{"compound": "the aqueous cleavage of the Ga-As bond of Ga(OH)2(H2O)-AsH2 (a cluster model of GaAs) by HBr", "system": "3 further explicit waters, etchant at 1 mol/L, its parts already together, a path on which the metal first binds the new group", "method": "LC-ωPBE-D3(BJ)/SMD//B3LYP-D4", "remark": "this method missed its lab check; the metal has fewer neighbors than in many solids, so may react far more easily than its film; the metal may hold too few waters; ωB97M-V's barriers on metals are below measured ones", "activation free energy at 25 °C (largest rise from the reactants or any earlier minimum) [kJ mol⁻¹]": 65.3, "base-10 logarithm of the per-bond Eyring rate in s⁻¹ at 25 °C and a pre-associated etchant concentration of 1 mol L⁻¹": 1.3}
{"compound": "aqueous Si(OSiH3)2(OH)-NHSiH3 + HF + H3O⁺ reaction (Si–N cleavage, silicon oxynitride cluster model)", "system": "associative mechanism, 3 additional explicit waters, preformed etchant complex at 1 mol/L", "method": "ωB97M-V/SMD//B3LYP-D4", "remark": "this method missed its lab check; ωB97M-V's Si-N barriers are far below those from measured etch rates", "activation free energy at 25 °C (largest rise from the reactants or any earlier minimum) [kJ mol⁻¹]": 27.4, "base-10 logarithm of the per-bond Eyring rate in s⁻¹ at 25 °C and a pre-associated etchant concentration of 1 mol L⁻¹": 8.0}
{"compound": "aqueous oxidation of the Si-C bond of Si(OSiH3)3-CH3 (a cluster model of a low-k organosilicate) by HO2⁻", "system": "explicit solvation by 3 extra waters, 1 molar etchant, oxidation in more than one elementary step", "method": "PBE0-D3(BJ)/SMD//B3LYP-D4", "remark": "this method missed its lab check", "activation free energy at 25 °C (largest rise from the reactants or any earlier minimum) [kJ mol⁻¹]": 103.0, "log10 of the Eyring rate constant per bond (s⁻¹) at 25 °C and 1 M etchant": -5.3}
{"compound": "HF-assisted hydrolysis of the B–F bond of [B(OH)F2-F]⁻ in aqueous solution", "system": "3 additional explicit water molecules, 1 M etchant, dissociative pathway", "method": "PBE0-D3(BJ)/SMD//B3LYP-D4", "remark": "this method missed its lab check; rough, as its top isn't a saddle", "activation free energy at 25 °C (largest rise from the reactants or any earlier minimum) [kJ mol⁻¹]": 81.5, "log10 of the Eyring rate constant per bond (s⁻¹) at 25 °C and 1 M etchant": -1.5}
{"compound": "the aqueous cleavage of the Ge-N bond of Ge(OH)3-NHGe(OH)3 (a cluster model of the oxidised surface of a nitride of Ge) by H2O2 (keeping its O-O bond)", "system": "3 further explicit waters, etchant at 1 mol/L, an alternative to the lowest path found, associative path", "method": "ωB97M-V/C-PCM//B3LYP-D4", "remark": "this method missed its lab check", "activation free energy at 25 °C (largest rise from the reactants or any earlier minimum) [kJ mol⁻¹]": 61.3}
{"compound": "the aqueous oxidation of the Ge-Ge bond of Ge(GeH3)(OH)2-GeH3 (a cluster model of germanium) by Cl2", "system": "3 further explicit waters, etchant at 1 mol/L, one-step oxidation", "method": "ωB97M-V/SMD//B3LYP-D4", "remark": "this method missed its lab check; ωB97M-V's barriers for Ge and SiGe are far above those from measured etch rates", "activation free energy at 25 °C (largest rise from the reactants or any earlier minimum) [kJ mol⁻¹]": 86.0, "log10 of the Eyring rate constant per bond (s⁻¹) at 25 °C and 1 M etchant": -2.3, "log_10 of the second-order transition-state theory rate constant per bond in M⁻¹ s⁻¹ (25 °C, dilute limit)": -2.3}
{"compound": "the aqueous cleavage of the Si-O bond of Si(OH)3-OTi(OH)3 (a cluster model of a silicate of Ti) by water (helped by H3PO4)", "system": "3 further explicit waters, etchant at 1 mol/L, an alternative to the lowest path found, associative path", "method": "ωB97M-V/C-PCM//B3LYP-D4", "remark": "this method missed its lab check; the metal has fewer neighbors than in many solids, so may react far more easily than its film; the metal may hold too few waters; forms with a further bridge, which can be much lower, were left out", "activation free energy at 25 °C (largest rise from the reactants or any earlier minimum) [kJ mol⁻¹]": 99.6}
{"compound": "cleavage of the Si–O bond by H3PO4 in water for the SiF3-OSi(OH)3 cluster model of SiO2", "system": "3 extra explicit H2O, [etchant] = 1 M, associative pathway", "method": "LC-ωPBE-D3(BJ)/SMD//B3LYP-D4", "remark": "this method missed its lab check", "activation free energy at 25 °C (largest rise from the reactants or any earlier minimum) [kJ mol⁻¹]": 41.8, "log10 of the Eyring rate constant per bond (s⁻¹) at 25 °C and 1 M etchant": 5.5}
{"compound": "the aqueous cleavage of the In-N bond of InCl2(H2O)-NH2 (a cluster model of InN) by OH⁻", "system": "3 further explicit waters, etchant at 1 mol/L, hydrolysis", "method": "PBE0-D3(BJ)/SMD//B3LYP-D4", "remark": "this method missed its lab check; the metal has fewer neighbors than in many solids, so may react far more easily than its film; the metal may hold too few waters; ωB97M-V's barriers on metals are below measured ones", "activation free energy at 25 °C (largest rise from the reactants or any earlier minimum) [kJ mol⁻¹]": 39.1, "log10 of the Eyring rate constant per bond (s⁻¹) at 25 °C and 1 M etchant": 5.9}
{"compound": "the aqueous cleavage of the Ge-H bond of GeH(GeH3)2-H (a cluster model of germanium) by HF2⁻", "system": "1 further explicit water, etchant at 1 mol/L, direct path with no adduct", "method": "LC-ωPBE-D3(BJ)/SMD//B3LYP-D4", "remark": "this method missed its lab check; with so few waters the separated reactants lie too high, so the etchant seems too reactive; ωB97M-V's barriers for Ge and SiGe are far above those from measured etch rates", "activation free energy at 25 °C (largest rise from the reactants or any earlier minimum) [kJ mol⁻¹]": 142.9, "log10 of the Eyring rate constant per bond (s⁻¹) at 25 °C and 1 M etchant": -12.2}
{"compound": "the aqueous cleavage of the Si-Si bond of Si(SiH3)2(OH)-SiH3 (a cluster model of silicon) by OH⁻ with N(CH3)4⁺", "system": "3 further explicit waters, etchant at 1 mol/L, its parts already together, associative path", "method": "PBE0-D3(BJ)/SMD//B3LYP-D4", "remark": "this method missed its lab check", "activation free energy at 25 °C (largest rise from the reactants or any earlier minimum) [kJ mol⁻¹]": 55.8, "base-10 logarithm of the per-bond Eyring rate in s⁻¹ at 25 °C and a pre-associated etchant concentration of 1 mol L⁻¹": 3.0}
{"compound": "oxidation of the Si–Ge bond in Si(GeH3)(OH)2-GeH3 (a cluster model of SiGe) by aqueous H2O2 in the presence of NH3", "system": "3 extra waters included explicitly, relative to the preassociated etchant at 1 M, multistep oxidation path", "method": "PBE0-D3(BJ)/SMD//B3LYP-D4", "remark": "this method missed its lab check; ωB97M-V's barriers for Ge and SiGe are far above those from measured etch rates", "activation free energy at 25 °C (largest rise from the reactants or any earlier minimum) [kJ mol⁻¹]": 40.6, "base-10 logarithm of the per-bond Eyring rate in s⁻¹ at 25 °C and a pre-associated etchant concentration of 1 mol L⁻¹": 5.7}